## K₂ZrI₄Br₂ in I4/m, No. 87
SevenNet-0 (machine-learned potential) results
remark: without LO-TO splitting
highest optical phonon frequency at Γ: 191 cm-1

## Ti₂TaNbNi₂Al₁₀ in I4/mmm, No. 139
PBEsol results
remark: without LO-TO splitting
highest optical phonon frequency at Γ: 400 cm-1

## Mg₅HgSTe₅ in Pmm2, No. 25
MACE-MPA-0 (machine-learned potential) results
remark: without LO-TO splitting
highest optical phonon frequency at Γ: 284 cm-1

## ZnFeCr₃AlSe₈ in R3m, No. 160
MACE-MPA-0 (machine-learned potential) results
remark: not the ground state; without LO-TO splitting
highest optical phonon frequency at Γ: 295 cm-1